Computed values

PBE run on Al2O3 [R-3], (11-20) face, 4.8 Å thick layer finished: ionization potential (IP) = 6.90 eV
LDA run on BaTeO3 [P21/m], (001) surface, 13.5 Å film finished: ionization potential (IP) = 5.36 eV
HSE06@PBE run on PAsO4 [Pnma], nanosheet, 2-layer slab finished: ionization potential (IP) = 10.08 eV
revPBE+D3(BJ) run on InBP2 [R3m], (11-20) face, 5.5 Å thick layer finished: ionization potential (IP) = 4.11 eV
PBEsol run on Cd3S2Se [Imm2], (100) face, 8.4 Å thick layer finished: ionization potential (IP) = 5.89 eV
PBE run on Pb3C2Ge [P3m1], (11-20) face, 8.0 Å thick layer finished: ionization potential (IP) = 4.21 eV
revPBE run on ordered AlP0.5As0.5 [R3m], (11-20) face, 13.8 Å thick layer finished: ionization potential (IP) = 5.40 eV
LDA run on GeP [C2/m], nanosheet, 3-layer slab finished: ionization potential (IP) = 4.98 eV
revPBE run on CaAl2PbSi [P3m1], (11-20) face, 4.3 Å thick layer finished: ionization potential (IP) = 3.88 eV
PBEsol run on wurtzite AlP, (11-20) face, 3.9 Å thick layer finished: ionization potential (IP) = 6.01 eV
r2SCAN run on ordered Sn0.8Ge0.2S0.6Te0.4 [R3m], (010) face, 6.2 Å thick layer finished: ionization potential (IP) = 4.63 eV
LAK run on SnPtS2TeSe, sheet finished: ionization potential (IP) = 5.12 eV
PBE run on ordered Mg0.5Zn0.5F2 [Cmmm], (100) face, 13.4 Å thick layer finished: ionization potential (IP) = 8.98 eV
PBEsol run on B2NP [R3m], (11-20) surface, 8.7 Å film finished: ionization potential (IP) = 4.82 eV
PBE0@PBE run on YNbO4 [P2/c], (001) surface, 5.3 Å film finished: ionization potential (IP) = 8.84 eV
PBEsol run on In2GaPAs2 [Cm], (010) surface, 8.3 Å film finished: ionization potential (IP) = 5.05 eV